First-principles data

## cubic IrSi2 (iridium silicide) [Fm-3m, #225]
r2SCAN, harmonic results
lowest Γ-point optical phonon frequency (r2SCAN, negative if imaginary): 267 cm-1
maximum Γ-point phonon frequency ω_max (r²SCAN, no non-analytic term correction): 307 cm-1
r2SCAN minimum phonon frequency ω_min over cell-doubling modes (< 0 if imaginary): 55 cm-1
largest-magnitude imaginary frequency in the r2SCAN phonon spectrum (shown as negative, 0 if none): 0 cm-1
ω_max (r2SCAN): 373 cm-1
centre of gravity of the r²SCAN vibrational density of states: 236 cm-1